DFT results

- LaFe₂Si, (112̄0) slab, about 8 Å thick (on the ordered crystal's own axes), with Mn for the outermost Fe: HSE06 hybrid DFT DOS near EF (about ±0.2 eV) 0.394 states/eV per atom, degree of spin polarisation around EF -15.90 %, highest spin moment of any atom 3.715 Bohr magnetons
- Rb₃Li₃ZnCd₂S₆ (F222): PBEsol+D3 (remark: doubtful: it includes the strain energy of another functional's geometry) energy relative to the composition-weighted average of RbLiCdS₂ and RbLiZnS₂ in their I4̄m2 forms -0.772 meV atom⁻¹
- Pd₅Al₆ (C2/m), neutral antisite Pd on the Al sublattice (13-fold site), 33-atom cell: r2SCAN+D3(BJ)-ATM DOS near EF (about ±0.4 eV) 0.329 states/eV per atom
- HfRh2Zn (Fm-3m), Au substituting for Rh, 1 in 16: r2SCAN+SOC DOS near EF (about ±0.4 eV) 0.391 states/eV per atom
- Sc6RuCo (I4/mmm): MACE-MPA-0 (machine-learned potential) G_VRH 30.30 GPa, aggregate Young's modulus Y (VRH) 77.28 GPa, second-order elastic constant C11 102.5 GPa, second-order elastic constant C12 61.97 GPa, second-order elastic constant C13 43.26 GPa, second-order elastic constant C33 55.54 GPa
- monoclinic LaNbO₄, In-for-Nb substitution, 1 in 4: DFT (PBEsol) M_tot per cell 2 Bohr magnetons, highest spin moment of any atom 0.424 Bohr magnetons
- Al₄NP₃ (Amm2), Pb-for-Al substitution (next to 4 P), 1 in 24: HSE06 hybrid DFT (remark: doubtful) substitution energy 2.97 eV
- WMoIrAg(010) surface (Pmm2), 11.2 Å film: r2SCAN meta-GGA E_surf 2.19 J/m2